Simulation summary

Task: estimate the r²SCAN result for the Heusler GaTiNi$_{2}$(100) surface [No. 225] (terminated by a half layer of Ni over TiGa).
Answer: tensile surface stress averaged over directions 2.5 N/m